Relaxed structures from a DFT study of these cases, among others:
- the reaction HCl(g) → HCl(surface, split or whole) on initially bare MgO(100), after adsorbing 0.7 HCl per nm²
- the reaction HCl(g) → HCl(surface, split or whole) on initially bare MgO(100), after adsorbing 2.8 HCl per nm²
- the removal of one surface atom as MgCl2(g) on initially bare MgO(100), after adsorbing 2.8 HCl per nm²
- the removal of one surface atom as H2O(g) on initially bare MgO(100), after adsorbing 2.8 HCl per nm²
- the reaction HCl(g) → HCl(surface, split or whole) on initially bare MgO(100), after adsorbing 5.7 HCl per nm²
- the removal of one surface atom as MgCl2(g) on initially bare MgO(100), after adsorbing 5.7 HCl per nm²
- the removal of one surface atom as H2O(g) on initially bare MgO(100), after adsorbing 5.7 HCl per nm²
- the reaction HCl(g) → HCl(surface, split or whole) on initially bare MgO(100), after adsorbing 8.5 HCl per nm²

They can include metastable forms and reference structures, such as a clean host or a free molecule. Learned potentials proposed many of the starting structures, and made any amorphous part.

The surface at one coverage (ClHMg48O48), relaxed in r2SCAN+rVV10 with the first 32 atoms held:
98
Lattice="11.8655 0 0 0 11.8655 0 0 0 24" pbc="T T F"
O 1.464 1.476 2
O 4.431 1.476 2
O 7.397 1.476 2
O 10.364 1.476 2
Mg 2.948 2.96 2.04
Mg 5.915 2.96 2.04
Mg 8.881 2.96 2.04
Mg 11.847 2.96 2.04
O 1.464 4.442 2
O 4.431 4.442 2
O 7.397 4.442 2
O 10.364 4.442 2
Mg 2.948 5.926 2.04
Mg 5.915 5.926 2.04
Mg 8.881 5.926 2.04
Mg 11.847 5.926 2.04
O 1.464 7.408 2
O 4.431 7.408 2
O 7.397 7.408 2
O 10.364 7.408 2
Mg 2.948 8.892 2.04
Mg 5.915 8.892 2.04
Mg 8.881 8.892 2.04
Mg 11.847 8.892 2.04
O 1.464 10.375 2
O 4.431 10.375 2
O 7.397 10.375 2
O 10.364 10.375 2
Mg 2.948 11.859 2.04
Mg 5.915 11.859 2.04
Mg 8.881 11.859 2.04
Mg 11.847 11.859 2.04
Mg 1.474 1.485 4.113
Mg 4.433 1.478 4.12
Mg 7.39 1.481 4.114
Mg 10.363 1.48 4.125
O 2.949 2.96 4.117
O 5.913 2.96 4.117
O 8.881 2.956 4.119
O 11.848 2.956 4.12
Mg 1.466 4.445 4.12
Mg 4.432 4.444 4.117
Mg 7.395 4.445 4.12
Mg 10.363 4.446 4.117
O 2.949 5.924 4.117
O 5.911 5.922 4.116
O 8.878 5.922 4.117
O 11.851 5.925 4.114
Mg 1.47 7.401 4.114
Mg 4.434 7.406 4.12
Mg 7.4 7.411 4.128
Mg 10.352 7.414 4.136
O 2.945 8.893 4.119
O 5.911 8.89 4.118
O 8.891 8.903 4.149
O 11.841 8.908 4.137
Mg 1.468 10.374 4.126
Mg 4.435 10.374 4.117
Mg 7.404 10.363 4.136
Mg 10.352 10.363 4.088
O 11.838 11.849 4.137
O 2.944 11.859 4.12
O 5.914 11.862 4.115
O 8.896 11.852 4.137
Mg 0.052 0.064 6.199
Mg 8.812 0.052 6.209
O 1.48 1.491 6.236
O 4.432 1.476 6.236
O 7.386 1.491 6.231
O 10.364 1.476 6.244
Mg 2.954 2.965 6.202
Mg 5.912 2.963 6.203
Mg 8.879 2.973 6.203
Mg 11.847 2.978 6.204
O 1.464 4.443 6.236
O 4.43 4.441 6.236
O 7.397 4.437 6.234
O 10.364 4.44 6.233
Mg 2.951 5.924 6.203
Mg 5.909 5.921 6.205
Mg 8.881 5.915 6.207
Mg 11.843 5.919 6.201
O 1.48 7.398 6.232
O 4.426 7.409 6.235
O 7.366 7.377 6.227
O 10.378 7.403 6.202
Mg 0.04 8.822 6.211
Mg 2.961 8.89 6.203
Mg 5.904 8.892 6.208
O 1.463 10.376 6.245
O 4.429 10.376 6.233
O 7.395 10.389 6.207
Mg 2.966 11.858 6.204
Mg 5.906 11.855 6.201
O 10.44 10.454 6.321
Mg 8.785 8.794 6.393
H 10.232 10.238 7.284
Cl 9.372 9.34 8.74

The surface at one coverage (Cl4H4Mg48O48), relaxed in r2SCAN+rVV10 with the first 32 atoms held:
104
Lattice="11.8655 0 0 0 11.8655 0 0 0 24" pbc="T T F"
O 1.464 1.476 2
O 4.431 1.476 2
O 7.397 1.476 2
O 10.364 1.476 2
Mg 2.948 2.96 2.04
Mg 5.915 2.96 2.04
Mg 8.881 2.96 2.04
Mg 11.847 2.96 2.04
O 1.464 4.442 2
O 4.431 4.442 2
O 7.397 4.442 2
O 10.364 4.442 2
Mg 2.948 5.926 2.04
Mg 5.915 5.926 2.04
Mg 8.881 5.926 2.04
Mg 11.847 5.926 2.04
O 1.464 7.408 2
O 4.431 7.408 2
O 7.397 7.408 2
O 10.364 7.408 2
Mg 2.948 8.892 2.04
Mg 5.915 8.892 2.04
Mg 8.881 8.892 2.04
Mg 11.847 8.892 2.04
O 1.464 10.375 2
O 4.431 10.375 2
O 7.397 10.375 2
O 10.364 10.375 2
Mg 2.948 11.859 2.04
Mg 5.915 11.859 2.04
Mg 8.881 11.859 2.04
Mg 11.847 11.859 2.04
O 11.854 11.859 4.046
O 5.897 0.005 4.149
Mg 1.425 1.446 4.14
Mg 10.399 1.432 4.141
Mg 4.428 1.481 4.128
Mg 7.399 1.469 4.137
O 5.9 2.95 4.126
O 8.89 2.961 4.125
O 11.851 2.958 4.134
Mg 1.481 4.443 4.111
Mg 4.431 4.442 4.114
Mg 7.392 4.448 4.103
Mg 10.354 4.447 4.101
O 2.953 5.931 4.104
O 5.921 5.928 4.098
O 8.874 5.926 4.104
O 11.846 5.929 4.103
Mg 1.477 7.402 4.101
Mg 4.441 7.403 4.105
Mg 7.393 7.407 4.103
Mg 10.351 7.404 4.098
O 2.933 8.904 4.133
O 5.917 8.884 4.109
O 8.893 8.893 4.126
O 11.85 8.89 4.126
Mg 1.416 10.41 4.109
Mg 4.448 10.37 4.128
Mg 7.402 10.38 4.136
Mg 10.397 10.421 4.142
O 2.936 0.002 4.19
O 2.943 2.933 4.171
O 8.899 11.858 4.188
O 7.386 1.521 6.196
Mg 5.939 2.995 6.199
Mg 8.816 3.038 6.201
Mg 11.843 3.103 6.167
O 1.455 4.495 6.197
O 4.468 4.477 6.164
O 7.392 4.468 6.221
O 10.352 4.481 6.215
Mg 2.959 5.931 6.2
Mg 5.917 5.929 6.191
Mg 8.879 5.927 6.189
Mg 11.845 5.928 6.185
O 1.478 7.391 6.221
O 4.447 7.392 6.222
O 7.387 7.389 6.222
O 10.356 7.37 6.213
Mg 11.841 8.747 6.15
Mg 3.024 8.809 6.209
Mg 8.816 8.815 6.203
Mg 5.921 8.883 6.206
O 4.441 10.335 6.202
O 7.4 10.333 6.208
Mg 3.04 11.785 6.229
O 1.51 1.634 6.307
O 10.342 1.687 6.257
O 1.504 10.215 6.255
O 10.352 10.159 6.254
Mg 8.722 0.003 6.351
Mg 2.984 3.115 6.361
Mg 5.955 11.812 6.37
O 4.416 1.477 6.471
H 1.188 10.682 7.041
H 1.24 1.193 7.126
H 10.511 1.181 7.082
H 10.498 10.665 7.086
Mg 4.217 1.327 8.521
Cl 9.832 11.847 8.578
Cl 2.389 11.713 8.698
Cl 6.123 0.149 8.921
Cl 3.275 3.384 8.914

The surface at one coverage (Cl8H8Mg48O48), relaxed in r2SCAN+rVV10 with the first 32 atoms held:
112
Lattice="11.8655 0 0 0 11.8655 0 0 0 24" pbc="T T F"
O 1.464 1.476 2
O 4.431 1.476 2
O 7.397 1.476 2
O 10.364 1.476 2
Mg 2.948 2.96 2.04
Mg 5.915 2.96 2.04
Mg 8.881 2.96 2.04
Mg 11.847 2.96 2.04
O 1.464 4.442 2
O 4.431 4.442 2
O 7.397 4.442 2
O 10.364 4.442 2
Mg 2.948 5.926 2.04
Mg 5.915 5.926 2.04
Mg 8.881 5.926 2.04
Mg 11.847 5.926 2.04
O 1.464 7.408 2
O 4.431 7.408 2
O 7.397 7.408 2
O 10.364 7.408 2
Mg 2.948 8.892 2.04
Mg 5.915 8.892 2.04
Mg 8.881 8.892 2.04
Mg 11.847 8.892 2.04
O 1.464 10.375 2
O 4.431 10.375 2
O 7.397 10.375 2
O 10.364 10.375 2
Mg 2.948 11.859 2.04
Mg 5.915 11.859 2.04
Mg 8.881 11.859 2.04
Mg 11.847 11.859 2.04
O 8.883 5.928 4.039
O 2.95 11.86 4.039
O 8.9 0.012 4.12
Mg 1.5 1.434 4.131
Mg 4.395 1.44 4.076
Mg 7.4 1.471 4.11
Mg 10.371 1.483 4.145
O 2.942 2.932 4.124
O 5.91 2.955 4.127
Mg 1.464 4.442 4.098
Mg 4.426 4.445 4.11
Mg 7.442 4.487 4.119
Mg 10.321 4.478 4.131
O 2.967 5.945 4.12
O 11.82 5.92 4.124
Mg 1.467 7.404 4.109
Mg 4.438 7.416 4.145
Mg 7.433 7.366 4.131
Mg 10.328 7.373 4.076
O 8.875 8.865 4.124
O 11.843 8.888 4.127
Mg 1.51 10.42 4.119
Mg 4.389 10.41 4.131
Mg 7.397 10.374 4.098
Mg 10.359 10.377 4.109
O 5.887 11.853 4.124
O 11.858 0.006 4.174
O 11.835 2.948 4.179
O 8.894 2.97 4.174
O 5.925 5.939 4.174
O 2.961 8.903 4.174
O 5.903 8.88 4.179
O 1.483 4.46 6.108
O 7.415 10.393 6.108
O 7.339 1.475 6.159
Mg 5.881 2.926 6.202
Mg 2.937 3.085 6.192
O 4.43 4.384 6.158
O 7.309 4.354 6.195
Mg 0.108 5.915 6.192
O 1.406 7.408 6.159
Mg 11.814 8.859 6.202
Mg 8.87 9.018 6.192
O 1.377 10.287 6.195
O 10.363 10.316 6.158
Mg 6.04 11.847 6.192
O 4.442 1.487 6.256
O 1.504 1.576 6.291
Mg 8.81 2.844 6.26
Mg 0.047 3.025 6.33
O 10.464 4.481 6.292
Mg 5.799 5.855 6.26
O 10.375 7.42 6.256
O 7.436 7.508 6.291
Mg 2.877 8.776 6.26
Mg 5.98 8.958 6.33
O 4.531 10.414 6.292
Mg 11.731 11.787 6.26
O 10.373 1.485 6.39
Mg 2.906 5.884 6.365
O 4.44 7.417 6.39
Mg 8.839 11.816 6.366
H 3.775 0.819 6.456
H 9.707 6.751 6.454
H 7.607 4.652 7.071
H 1.674 10.585 7.071
H 1.541 1.227 7.202
H 10.115 4.519 7.203
H 7.474 7.16 7.203
H 4.182 10.451 7.203
Mg 10.422 1.533 8.579
Mg 4.489 7.466 8.579
Cl 8.781 3.356 8.651
Cl 6.311 5.824 8.651
Cl 2.848 9.289 8.651
Cl 0.379 11.757 8.651
Cl 0.241 3.222 8.766
Cl 2.83 5.808 8.807
Cl 6.176 9.153 8.766
Cl 8.761 11.742 8.807

The surface at one coverage (Cl12H12Mg48O48), relaxed in r2SCAN+rVV10 with the first 32 atoms held:
120
Lattice="11.8655 0 0 0 11.8655 0 0 0 24" pbc="T T F"
O 1.464 1.476 2
O 4.431 1.476 2
O 7.397 1.476 2
O 10.364 1.476 2
Mg 2.948 2.96 2.04
Mg 5.915 2.96 2.04
Mg 8.881 2.96 2.04
Mg 11.847 2.96 2.04
O 1.464 4.442 2
O 4.431 4.442 2
O 7.397 4.442 2
O 10.364 4.442 2
Mg 2.948 5.926 2.04
Mg 5.915 5.926 2.04
Mg 8.881 5.926 2.04
Mg 11.847 5.926 2.04
O 1.464 7.408 2
O 4.431 7.408 2
O 7.397 7.408 2
O 10.364 7.408 2
Mg 2.948 8.892 2.04
Mg 5.915 8.892 2.04
Mg 8.881 8.892 2.04
Mg 11.847 8.892 2.04
O 1.464 10.375 2
O 4.431 10.375 2
O 7.397 10.375 2
O 10.364 10.375 2
Mg 2.948 11.859 2.04
Mg 5.915 11.859 2.04
Mg 8.881 11.859 2.04
Mg 11.847 11.859 2.04
O 2.942 2.953 4.042
O 5.908 5.919 4.042
O 8.874 8.886 4.042
O 11.841 11.852 4.042
Mg 10.415 1.425 4.099
Mg 1.472 1.484 4.12
Mg 4.381 1.528 4.099
Mg 7.398 1.476 4.143
Mg 1.516 4.392 4.099
Mg 10.364 4.443 4.143
Mg 4.439 4.45 4.12
Mg 7.347 4.494 4.099
Mg 1.465 7.409 4.143
Mg 4.483 7.358 4.099
Mg 7.405 7.416 4.12
Mg 10.313 7.46 4.099
Mg 7.449 10.325 4.099
Mg 1.414 10.427 4.099
Mg 4.431 10.375 4.143
Mg 10.372 10.383 4.12
O 5.915 2.961 4.167
O 8.881 2.959 4.165
O 11.848 2.959 4.167
O 2.949 5.926 4.167
O 8.881 5.927 4.167
O 11.847 5.926 4.164
O 2.948 8.892 4.164
O 5.916 8.892 4.167
O 11.847 8.893 4.167
O 2.948 11.86 4.167
O 5.914 11.858 4.164
O 8.882 11.859 4.167
H 0.657 0.668 6.163
O 1.342 1.353 6.163
O 7.396 1.475 6.198
Mg 8.881 2.96 6.237
H 3.623 3.634 6.163
O 4.308 4.319 6.163
O 10.363 4.441 6.198
Mg 11.848 5.926 6.238
H 6.589 6.6 6.163
O 7.275 7.286 6.163
O 1.464 7.408 6.198
Mg 2.948 8.892 6.237
H 9.556 9.567 6.163
O 10.241 10.252 6.163
O 4.43 10.374 6.198
Mg 5.915 11.859 6.238
Mg 2.95 0 6.273
O 4.485 1.413 6.338
O 10.301 1.53 6.339
Mg 5.917 2.967 6.273
Mg 11.855 2.962 6.273
O 7.452 4.38 6.338
O 1.402 4.497 6.338
Mg 2.956 5.928 6.273
Mg 8.883 5.933 6.273
O 10.418 7.346 6.338
O 4.368 7.463 6.338
Mg 5.922 8.894 6.273
Mg 11.85 8.9 6.273
O 1.519 10.312 6.338
O 7.335 10.429 6.338
Mg 8.888 11.861 6.273
H 10.573 1.253 7.229
H 4.208 1.685 7.229
H 1.674 4.219 7.229
H 7.174 4.652 7.229
H 4.641 7.186 7.229
H 10.141 7.618 7.229
H 7.607 10.152 7.229
H 1.242 10.584 7.229
Cl 2.89 0.082 8.776
Cl 0.069 2.902 8.777
Cl 5.857 3.048 8.776
Cl 3.035 5.868 8.777
Cl 8.823 6.014 8.776
Cl 6.002 8.834 8.777
Cl 11.789 8.981 8.776
Cl 8.968 11.801 8.777
Mg 1.478 1.49 10.019
Mg 4.444 4.456 10.019
Mg 7.41 7.422 10.019
Mg 10.377 10.389 10.019
Cl 11.86 0.007 11.164
Cl 2.961 2.973 11.164
Cl 5.927 5.94 11.164
Cl 8.893 8.906 11.164

The surface at one coverage (Cl12H12Mg48O48), relaxed in r2SCAN+rVV10 with the first 32 atoms held:
120
Lattice="11.8655 0 0 0 11.8655 0 0 0 24" pbc="T T F"
O 1.464 1.476 2
O 4.431 1.476 2
O 7.397 1.476 2
O 10.364 1.476 2
Mg 2.948 2.96 2.04
Mg 5.915 2.96 2.04
Mg 8.881 2.96 2.04
Mg 11.847 2.96 2.04
O 1.464 4.442 2
O 4.431 4.442 2
O 7.397 4.442 2
O 10.364 4.442 2
Mg 2.948 5.926 2.04
Mg 5.915 5.926 2.04
Mg 8.881 5.926 2.04
Mg 11.847 5.926 2.04
O 1.464 7.408 2
O 4.431 7.408 2
O 7.397 7.408 2
O 10.364 7.408 2
Mg 2.948 8.892 2.04
Mg 5.915 8.892 2.04
Mg 8.881 8.892 2.04
Mg 11.847 8.892 2.04
O 1.464 10.375 2
O 4.431 10.375 2
O 7.397 10.375 2
O 10.364 10.375 2
Mg 2.948 11.859 2.04
Mg 5.915 11.859 2.04
Mg 8.881 11.859 2.04
Mg 11.847 11.859 2.04
O 2.956 2.961 4.049
O 11.845 2.957 4.044
O 5.911 5.923 4.049
O 8.873 8.886 4.045
O 2.953 0.009 4.147
Mg 4.365 1.526 4.107
Mg 7.382 1.469 4.113
Mg 10.432 1.511 4.104
Mg 10.415 4.413 4.116
Mg 4.421 4.451 4.141
Mg 7.34 4.501 4.098
O 11.818 5.948 4.149
Mg 1.486 7.397 4.105
Mg 4.474 7.353 4.095
Mg 7.392 7.417 4.131
Mg 10.31 7.456 4.104
O 2.974 8.873 4.113
Mg 7.444 10.315 4.11
Mg 10.316 10.328 4.12
Mg 1.471 10.389 4.098
Mg 4.436 10.376 4.112
Mg 1.484 1.561 4.174
O 5.917 2.96 4.172
O 8.874 2.975 4.152
Mg 1.482 4.355 4.16
O 2.956 5.928 4.17
O 8.884 5.921 4.209
O 5.92 8.889 4.164
O 11.816 8.898 4.158
O 8.901 11.847 4.2
O 11.82 11.844 4.17
O 5.926 11.851 4.152
O 7.388 1.473 6.167
Mg 8.833 2.899 6.152
O 4.349 4.34 6.217
O 10.263 4.513 6.223
O 1.44 4.618 6.242
Mg 0.056 6.001 6.157
H 6.542 6.63 6.222
O 7.235 7.307 6.206
O 1.49 7.431 6.154
Mg 2.906 8.94 6.174
O 1.478 10.356 6.16
O 4.446 10.363 6.161
Mg 0.065 11.801 6.198
Mg 5.904 11.846 6.203
Mg 8.815 0.044 6.303
O 1.489 1.268 6.26
O 4.505 1.399 6.329
O 10.311 1.438 6.277
Mg 5.905 2.958 6.278
H 3.635 3.691 6.29
Mg 2.963 5.934 6.319
Mg 8.817 6.019 6.304
O 10.438 7.354 6.33
Mg 0.119 8.887 6.263
Mg 5.885 8.907 6.273
O 7.344 10.431 6.318
Mg 2.967 11.737 6.306
O 7.462 4.369 6.351
O 4.348 7.495 6.355
O 10.444 10.463 6.361
H 1.471 1.988 6.893
H 10.761 4.09 6.949
H 10.784 1.879 7.008
H 1.295 3.993 6.958
H 4.199 1.619 7.224
H 10.217 7.654 7.226
H 7.629 10.078 7.176
H 10.174 10.138 7.231
H 7.196 4.595 7.258
H 4.58 7.26 7.27
Cl 11.624 3.128 8.61
Cl 3.129 0.048 8.816
Cl 6.037 2.89 8.805
Cl 8.91 5.885 8.818
Cl 2.928 6.081 8.833
Cl 11.754 8.783 8.788
Cl 5.888 8.982 8.799
Cl 8.805 11.824 8.809
Mg 7.41 1.432 10.038
Mg 1.437 7.452 10.002
Mg 4.461 10.404 10.025
Mg 10.318 4.479 10.08
Cl 2.87 8.996 11.126
Cl 8.925 2.899 11.18
Cl 11.864 5.915 11.167
Cl 5.958 11.837 11.226

The surface at one coverage (Cl12H12Mg48O48), relaxed in r2SCAN+rVV10 with the first 32 atoms held:
120
Lattice="11.8655 0 0 0 11.8655 0 0 0 24" pbc="T T F"
O 1.464 1.476 2
O 4.431 1.476 2
O 7.397 1.476 2
O 10.364 1.476 2
Mg 2.948 2.96 2.04
Mg 5.915 2.96 2.04
Mg 8.881 2.96 2.04
Mg 11.847 2.96 2.04
O 1.464 4.442 2
O 4.431 4.442 2
O 7.397 4.442 2
O 10.364 4.442 2
Mg 2.948 5.926 2.04
Mg 5.915 5.926 2.04
Mg 8.881 5.926 2.04
Mg 11.847 5.926 2.04
O 1.464 7.408 2
O 4.431 7.408 2
O 7.397 7.408 2
O 10.364 7.408 2
Mg 2.948 8.892 2.04
Mg 5.915 8.892 2.04
Mg 8.881 8.892 2.04
Mg 11.847 8.892 2.04
O 1.464 10.375 2
O 4.431 10.375 2
O 7.397 10.375 2
O 10.364 10.375 2
Mg 2.948 11.859 2.04
Mg 5.915 11.859 2.04
Mg 8.881 11.859 2.04
Mg 11.847 11.859 2.04
O 2.953 2.957 4.045
O 8.885 8.886 4.046
Mg 7.438 1.414 4.105
Mg 4.388 1.517 4.097
Mg 10.372 1.484 4.119
O 11.838 2.951 4.061
Mg 4.371 4.413 4.1
Mg 10.433 4.394 4.117
Mg 7.388 4.455 4.106
O 2.956 5.919 4.135
Mg 1.475 7.395 4.099
Mg 4.445 7.396 4.108
Mg 10.323 7.449 4.096
Mg 7.43 7.467 4.102
O 2.935 8.906 4.13
O 5.924 8.885 4.136
O 11.857 8.903 4.133
Mg 1.45 10.392 4.051
Mg 4.445 10.367 4.101
O 2.937 11.849 4.133
O 8.878 11.862 4.066
O 5.914 0.014 4.195
Mg 1.454 1.558 4.176
O 5.912 2.948 4.153
O 8.869 2.966 4.173
Mg 1.464 4.358 4.178
O 5.915 5.926 4.169
O 8.894 5.927 4.157
O 11.829 5.927 4.192
Mg 7.479 10.372 4.176
Mg 10.286 10.383 4.174
O 11.856 11.85 4.21
Mg 0.063 8.811 6.129
Mg 3.029 11.783 6.132
H 9.464 0.705 6.172
O 4.493 1.432 6.228
O 10.152 1.388 6.21
Mg 5.942 3.047 6.155
O 7.381 4.46 6.171
Mg 8.803 5.888 6.163
Mg 2.965 6.046 6.185
O 10.41 7.339 6.228
O 1.486 7.437 6.17
O 4.45 7.392 6.204
Mg 5.795 8.877 6.185
O 4.406 10.357 6.171
Mg 11.714 0.146 6.327
O 1.522 1.219 6.268
Mg 8.862 2.986 6.279
O 4.476 4.489 6.29
O 10.283 4.526 6.327
O 1.542 4.655 6.267
Mg 0.056 5.966 6.333
O 7.356 7.363 6.291
Mg 3.014 8.829 6.33
O 1.531 10.314 6.327
O 7.19 10.301 6.272
O 10.631 10.315 6.273
Mg 5.875 11.787 6.339
O 7.282 1.564 6.364
Mg 5.912 5.931 6.401
H 1.578 3.911 6.87
H 7.924 10.238 6.887
H 1.633 1.858 6.979
H 3.995 1.866 6.95
H 3.98 4.058 7.01
H 9.979 7.838 6.951
H 7.788 7.857 7.011
H 10.013 10.187 7
H 10.6 4.216 7.189
H 7.515 1.344 7.281
H 1.374 10.466 7.282
Cl 9.079 8.675 8.648
Cl 3.17 2.77 8.65
Cl 8.795 3.039 8.813
Cl 11.725 5.917 8.844
Cl 0.217 11.63 8.832
Cl 5.917 0.114 8.855
Cl 5.987 5.859 8.887
Cl 2.874 8.97 8.87
Mg 4.489 1.456 10.143
Mg 7.401 4.442 10.092
Mg 10.393 7.347 10.137
Mg 1.547 10.298 10.246
Cl 2.992 0.015 11.32
Cl 5.914 2.981 11.281
Cl 8.865 5.929 11.278
Cl 11.831 8.848 11.314

The surface at one coverage (Cl16H16Mg48O48), relaxed in r2SCAN+rVV10 with the first 32 atoms held:
128
Lattice="11.8655 0 0 0 11.8655 0 0 0 24" pbc="T T F"
O 1.464 1.476 2
O 4.431 1.476 2
O 7.397 1.476 2
O 10.364 1.476 2
Mg 2.948 2.96 2.04
Mg 5.915 2.96 2.04
Mg 8.881 2.96 2.04
Mg 11.847 2.96 2.04
O 1.464 4.442 2
O 4.431 4.442 2
O 7.397 4.442 2
O 10.364 4.442 2
Mg 2.948 5.926 2.04
Mg 5.915 5.926 2.04
Mg 8.881 5.926 2.04
Mg 11.847 5.926 2.04
O 1.464 7.408 2
O 4.431 7.408 2
O 7.397 7.408 2
O 10.364 7.408 2
Mg 2.948 8.892 2.04
Mg 5.915 8.892 2.04
Mg 8.881 8.892 2.04
Mg 11.847 8.892 2.04
O 1.464 10.375 2
O 4.431 10.375 2
O 7.397 10.375 2
O 10.364 10.375 2
Mg 2.948 11.859 2.04
Mg 5.915 11.859 2.04
Mg 8.881 11.859 2.04
Mg 11.847 11.859 2.04
O 8.873 0.011 4.04
O 5.935 5.941 4.038
O 8.9 8.903 4.049
O 11.841 11.828 4.041
O 2.939 0.008 4.128
Mg 7.452 1.42 4.13
Mg 10.376 1.406 4.13
Mg 4.484 1.452 4.077
O 2.995 2.994 4.147
O 11.856 2.962 4.05
Mg 1.398 4.44 4.121
Mg 10.385 4.383 4.126
Mg 4.514 4.512 4.112
Mg 7.377 4.479 4.107
Mg 1.475 7.41 4.085
Mg 4.477 7.379 4.131
Mg 7.399 7.444 4.106
Mg 10.312 7.463 4.125
Mg 4.439 10.349 4.117
Mg 1.399 10.406 4.114
O 5.909 0.006 4.171
Mg 1.314 1.422 4.19
O 5.936 2.953 4.169
O 8.858 2.972 4.196
O 2.95 5.942 4.189
O 8.9 5.906 4.174
O 11.852 5.95 4.2
O 0.002 8.862 4.22
O 2.914 8.862 4.211
O 5.89 8.888 4.156
Mg 7.49 10.381 4.174
Mg 10.317 10.445 4.15
H 2.806 2.858 5.098
O 1.544 4.563 6.136
O 7.437 7.478 6.127
O 4.507 1.504 6.162
O 10.392 1.522 6.175
O 1.867 1.6 6.184
O 4.627 4.548 6.152
H 5.313 5.233 6.197
Mg 8.781 5.994 6.243
O 4.382 10.382 6.152
O 7.218 10.379 6.236
O 10.346 10.375 6.248
Mg 2.978 11.807 6.161
O 7.313 1.523 6.31
H 11.2 2.031 6.318
Mg 8.933 2.896 6.273
Mg 5.889 2.995 6.329
O 7.477 4.359 6.301
O 10.263 4.526 6.259
Mg 11.849 5.822 6.291
O 10.434 7.309 6.279
O 4.341 7.463 6.345
Mg 5.903 8.875 6.285
Mg 11.759 8.957 6.288
H 9.485 9.948 6.343
O 1.481 10.323 6.276
Mg 5.821 11.789 6.306
Mg 3.069 5.789 6.375
H 8.038 8.164 6.443
Mg 2.993 8.971 6.38
O 1.454 7.429 6.482
H 3.802 1.897 6.701
H 1.498 3.756 6.66
H 1.294 1.518 6.964
H 7.693 1.081 7.093
H 7.703 10.476 7.069
H 1.125 10.822 7.057
H 10.477 4.246 7.174
H 7.239 4.643 7.201
H 4.672 7.225 7.235
H 10.239 7.622 7.19
Mg 10.4 0.062 7.503
H 1.416 7.344 7.454
Cl 0.576 0.227 8.576
Cl 9.688 2.841 8.717
Cl 0.164 5.447 8.704
Cl 8.531 6.106 8.727
Cl 6.2 8.582 8.704
Cl 4.857 0.094 8.791
Cl 3.504 5.756 8.838
Cl 10.946 8.788 8.812
Cl 8.381 11.651 8.785
Cl 6.204 3.202 8.901
Cl 2.713 9.218 8.935
Mg 6.685 1.024 10.204
Mg 8.345 4.118 10.221
Mg 10.725 6.777 10.177
Mg 4.904 9.828 10.197
Mg 2.654 7.289 10.416
Cl 0.695 7.276 11.642
Cl 6.154 11.146 11.709
Cl 7.735 2.434 11.757
Cl 9.538 5.484 11.754
Cl 4.309 8.147 11.791
